We ran SevenNet-0 (machine-learned potential) on a sheet of Mo2Te3S (+2.4% biaxial strain in its plane) (remark: without LO-TO splitting) and found that its top zone-centre optical mode is 298 cm^-1. When PdS$_{2}$ (palladium disulfide) in Pbca is calculated with PBEsol, the near-Fermi-level density of states (DOS, window half-width ≈ 0.4 eV) is 0.240 states/eV per atom. When the Cu-Ga-Al compound CuGaAl in Fmmm is calculated with PET-MAD-S 1.6 (machine-learned potential), the atomic volume is 14.7 A^3/atom. When the Zr-Cu-In-Bi compound ZrCuInBi in P4/nmm (biaxially strained by +1% in the (001) plane) is calculated with MACE-MPA-0 (machine-learned potential), the E$_{strained}$ − E$_{unstrained}$ is 1.679 meV atom⁻¹ and the mean in-plane normal stress in the tension-positive convention is 1.198 GPa.